Calculated properties

Task: estimate the TASK result for N on O's site with added F near the interface of amorphous Al2O3 on amorphous InGaZnO4 (6.5 Å into the amorphous InGaZnO4 from interface 1) (remark: one site in one model; the glass itself may hold the carrier; includes a wider rearrangement of the stack; an unsure charge correction; its depth differs with its charge; the same calculation in HSE06 missed its lab check).
Answer: thermodynamic charge-state transition energy (+6/+4) measured from the valence band top of amorphous InGaZnO$_4$ 0.55 eV and thermodynamic charge-state transition energy (+4/+2) measured from the valence band top of amorphous InGaZnO$_4$ 0.94 eV

Task: estimate the r2SCAN result for N replacing O, plus added F, near the interface of an amorphous SiO$_2$ layer on amorphous InGaZnO$_4$ (6.5 Å from interface 1 on the amorphous InGaZnO$_4$ side) (remark: one site in one model; one charge is only metastable; the glass itself may hold the carrier; includes a wider rearrangement of the stack; its depth differs with its charge; the same calculation in HSE06 missed its lab check).
Answer: thermodynamic charge-state transition energy (+1/0) measured from the valence band top of amorphous InGaZnO$_4$ 1.80 eV

Task: estimate the TASK result for C on O's site near the interface of amorphous HfO2 on amorphous InGaZnO4 (3.7 Å into the amorphous InGaZnO4 from interface 2) (remark: one site in one model; one charge is only metastable; the glass itself may hold the carrier; includes a wider rearrangement of the stack; an unsure charge correction; the same calculation in HSE06 missed its lab check).
Answer: thermodynamic charge-state transition energy (+6/+5) measured from the valence band top of amorphous InGaZnO$_4$ 3.18 eV